Simulation summary

Compound & Symmetry & Method & Ga RMS displacement per axis at 298 K [Å] & Al RMS displacement per axis at 298 K [Å] & Cr RMS displacement per axis at 298 K [Å] & O RMS displacement per axis at 298 K [Å] \\
\hline
GaAlCr$_2$O$_6$ & R3 & r2SCAN+U & 0.057 & 0.057 & 0.051 & 0.062 \\